DFT results

zinc blende gallium(III) arsenide [F-43m, cubic], (V_Ga–Te_As) defect complex, charge 0, spin 1, about C3v symmetry, nucleus: As with 4 Ga at 2.45 to 2.47 Å, 4.11 Å from the atom with the most spin, mean of 3 alike by PBEsol on HSE06 geometries (remark: the ground state is unsure; probably depends on the cell's size) → quadrupole coupling constant e²qQ/h of ⁷⁵As 7.00 MHz, Voronoi spin population of the atom 0.030 electrons
4H-carborundum, (Mg_Si–As_Si) defect complex, 4H polytype, charge +1, spin 1, on the hexagonal site of Si and the quasi-cubic site of Si, about Cs symmetry, nucleus: As with 4 C at 1.87 to 1.94 Å, part of the defect, 5.0 Å from the atom with the most spin by DFT-HSE06 → quadrupole coupling constant e²qQ/h of ⁷⁵As -35.0 MHz, asymmetry parameter of the electric-field-gradient (EFG) tensor 0.11, Voronoi spin population of the atom 0.001 electrons, local p-channel spin population (PAW-sphere projection) 0.001 electrons